TM run on WCo5 (Cmmm, orthorhombic) finished: formation energy per atom = 0.05 eV per atom
MS0 run on Cs2KRbS6 (Cm) finished: directional harmonic mean hole mass ⟨1/m_h*⟩⁻¹ = 3.659 mₑ
PET-OMat-S (machine-learned potential) run on LaFeNb2O7Br (P4/mmm, tetragonal) finished: elastic constant C44 = 29.52 GPa, Poisson's ratio (Voigt–Reuss–Hill average) = 0.329, longitudinal wave velocity of the polycrystalline aggregate = 6.254 km s⁻¹, aggregate shear-wave velocity V_S = 3.155 km s⁻¹, elastic Debye temperature θ_D = 420.3 K
HSE06 hybrid DFT run on InTaO4 (Cmcm) finished: D_calc = 6.658 g/cm3, average nearest-neighbour interatomic distance = 1.883 Å, lattice parameter a = 5.986 Å, cell parameter along the b axis = 8.932 Å, c lattice constant = 6.712 Å, avg. NN distance at the Ta site (4 neighbors) = 1.851 Å
HSEsol run on CrRu2Ir6 (C2/m, monoclinic), +1.6% (001) biaxial strain finished: density of states N(E) averaged over approximately E_F ± 0.2 eV = 0.682 states/eV per atom
BLYP run on Sn2MgO3 (Pmn21, orthorhombic) finished: average electron effective mass = 0.53 mₑ
HSE06 hybrid DFT run on CoPSe (P21/c, monoclinic), +2.4% (100) biaxial strain finished: lattice parameter a = 5.724 Å, cell parameter along the b axis = 5.681 Å, c lattice constant = 5.842 Å, D_calc = 6.118 g/cm3, average nearest-neighbour interatomic distance = 2.255 Å, distance from cobalt to the closest atom in its first coordination shell = 2.221 Å [experimental value: CoPSe (pyrite type, high-pressure modification, Pa-3): density 6.29 g/cm³ (298 K, X-ray density)]
M06-HF run on CsAlS2 (Immm, orthorhombic), at 8 GPa finished: computed energy gap = 8.40 eV
rev-vdW-DF2 run on O (P42/mnm, tetragonal) (remark: doubtful: the cell is unstable against strain in DFT) finished: elastic constant C11 = 2.70 GPa, elastic constant C12 = 7.44 GPa, elastic constant C13 = 4.05 GPa, elastic constant C33 = 6.84 GPa, elastic constant C44 = -63.01 GPa
PET-OMat-S (machine-learned potential) run on Ti2HfZrRh12 (I4/mmm, tetragonal) finished: bulk modulus = 218 GPa
BLYP run on SrAuGe2 (Cmcm, orthorhombic), (001) in-plane biaxial strain of +2%, no out-of-plane cell relaxation finished: density of states N(E) averaged over approximately E_F ± 0.2 eV = 0.382 states/eV per atom
DFT-LDA run on C10H10Br2N2 (P-1, triclinic) finished: directional harmonic mean hole mass ⟨1/m_h*⟩⁻¹ = 3.852 mₑ